Calculated properties

wurtzite GaN, tin–manganese defect pair (Sn(Ga)–Mn(Ga)), charge 0, spin 5/2, about C1 symmetry, nucleus: Ga with 4 N at 1.90 to 1.98 Å, 3.23 Å from the atom with the most spin, the lower in isotropic coupling's size of 2 such
functional: PBEsol on HSE06 geometries
remark: the isotropic part lacks core polarization
⁶⁹Ga isotropic hyperfine coupling: 12.7 MHz
axial hyperfine coupling constant b of ⁶⁹Ga (with A∥ = a + 2b): 0.72 MHz